First-principles data

At the PBEsol level, CoGa2Al6 (P-62m) shows an elastic stiffness constant C33 of 109.6 GPa, an elastic stiffness constant C44 of 45.01 GPa, a ν_VRH of 0.274, an aggregate compressional wave velocity VP of 5.976 km s⁻¹, a polycrystalline shear wave velocity of 3.336 km s⁻¹ and a Debye temperature ΘD from the average sound velocity of 442.9 K.
According to PBEsol, BaIr₂BP (I4mm) has an elastic stiffness constant C33 of 124.8 GPa, an elastic stiffness constant C44 of 41.50 GPa, a ħω_p (directional average) of 2.824 eV, an intraband plasma energy for polarisation parallel to the basal plane of 2.677 eV, a Drude plasma energy ħω_p along the c axis of 3.096 eV and a ρ0λ averaged over transport directions of 30.80 10⁻¹⁶ Ω m².
At the HSE06 level, NbTi2Ru3 (P4/mmm) shows an elastic stiffness constant C33 of 428.5 GPa, an elastic stiffness constant C44 of 99.95 GPa, a ν_VRH of 0.298, an aggregate compressional wave velocity VP of 6.609 km s⁻¹, a polycrystalline shear wave velocity of 3.543 km s⁻¹ and a Debye temperature ΘD from the average sound velocity of 481.5 K.
At the PBEsol level, Zn₃InAlS₆ (R3) shows an elastic stiffness constant C33 of 108.4 GPa, an elastic stiffness constant C44 of 23.48 GPa, a Γ-point frequency of the computational cell's topmost phonon branch of 436.2 cm^-1, a ν_VRH of 0.274, an aggregate compressional wave velocity VP of 4.697 km s⁻¹ and a polycrystalline shear wave velocity of 2.620 km s⁻¹.
At the rVV10 level, Ta₂W₂S₇Se (P3m1) shows an elastic stiffness constant C33 of 58.78 GPa, an elastic stiffness constant C44 of 9.45 GPa and a ν_VRH of 0.271.
According to HSE06, HfRh₄Zn₂Si (P4/mmm) has an elastic stiffness constant C33 of 277.6 GPa, an elastic stiffness constant C44 of 91.33 GPa, a ν_VRH of 0.326, an aggregate compressional wave velocity VP of 5.419 km s⁻¹, a polycrystalline shear wave velocity of 2.756 km s⁻¹ and a Debye temperature ΘD from the average sound velocity of 382.5 K.
According to PBEsol, BaCuSn₃ (I4mm) has an elastic stiffness constant C33 of 90.41 GPa, an elastic stiffness constant C44 of 31.78 GPa, a ν_VRH of 0.300, an aggregate compressional wave velocity VP of 3.550 km s⁻¹, a polycrystalline shear wave velocity of 1.897 km s⁻¹ and a Debye temperature ΘD from the average sound velocity of 213.1 K.
At the PBEsol level, SrOsIrSe6 (P312) shows an elastic stiffness constant C33 of 48.84 GPa, an elastic stiffness constant C44 of 23.34 GPa, a ν_VRH of 0.360, an aggregate compressional wave velocity VP of 3.426 km s⁻¹, a polycrystalline shear wave velocity of 1.600 km s⁻¹ and a Debye temperature ΘD from the average sound velocity of 188.4 K.
According to PBEsol, Sc₂Ru₃Ni (R3̄m) has an elastic stiffness constant C33 of 313.9 GPa, an elastic stiffness constant C44 of 69.07 GPa, a ħω_p (directional average) of 3.497 eV, an intraband plasma energy for polarisation parallel to the basal plane of 4.087 eV, a Drude plasma energy ħω_p along the c axis of 1.814 eV and a ρ0λ averaged over transport directions of 16.22 10⁻¹⁶ Ω m².
At the PBEsol level, CaPdAl₆ (P4/mmm) shows an elastic stiffness constant C33 of 124.0 GPa, an elastic stiffness constant C44 of 42.73 GPa, a ν_VRH of 0.295, an aggregate compressional wave velocity VP of 6.230 km s⁻¹, a polycrystalline shear wave velocity of 3.357 km s⁻¹ and a Debye temperature ΘD from the average sound velocity of 417.6 K.
At the rVV10 level, TiN₂O₆F₂ (P3̄) shows an elastic stiffness constant C33 of 25.57 GPa, an elastic stiffness constant C44 of 26.80 GPa and a ν_VRH of 0.153.
According to PBEsol, MgZr₄Cu (P4/mmm) has an elastic stiffness constant C33 of 110.9 GPa, an elastic stiffness constant C44 of 56.22 GPa, a ħω_p (directional average) of 2.917 eV, an intraband plasma energy for polarisation parallel to the basal plane of 3.196 eV, a Drude plasma energy ħω_p along the c axis of 2.259 eV and a ρ0λ averaged over transport directions of 20.01 10⁻¹⁶ Ω m².
At the PBEsol level, Ba₄Zr₃O₁₀ (I4/mmm) shows an elastic stiffness constant C33 of 249.1 GPa, an elastic stiffness constant C44 of 59.45 GPa, a ν_VRH of 0.269, an aggregate compressional wave velocity VP of 6.210 km s⁻¹, a polycrystalline shear wave velocity of 3.491 km s⁻¹ and a Debye temperature ΘD from the average sound velocity of 464.6 K.
According to PBEsol, Sr₂BN₂I (R3̄m) has an elastic stiffness constant C33 of 73.06 GPa, an elastic stiffness constant C44 of 10.52 GPa, a ν_VRH of 0.342, an aggregate compressional wave velocity VP of 4.051 km s⁻¹, a polycrystalline shear wave velocity of 1.984 km s⁻¹ and a Debye temperature ΘD from the average sound velocity of 234.4 K.
At the PBEsol level, InAlS2 (I4/mcm) shows an elastic stiffness constant C33 of 123.8 GPa, an elastic stiffness constant C44 of 25.33 GPa, a ν_VRH of 0.228, an aggregate compressional wave velocity VP of 4.440 km s⁻¹, a polycrystalline shear wave velocity of 2.636 km s⁻¹ and a Debye temperature ΘD from the average sound velocity of 309.7 K.
At the PBEsol level, ScZrGa (P4/nmm) shows an elastic stiffness constant C33 of 133.8 GPa, an elastic stiffness constant C44 of 63.72 GPa, a ħω_p (directional average) of 2.991 eV, an intraband plasma energy for polarisation parallel to the basal plane of 3.418 eV, a Drude plasma energy ħω_p along the c axis of 1.863 eV and a ρ0λ averaged over transport directions of 19.10 10⁻¹⁶ Ω m².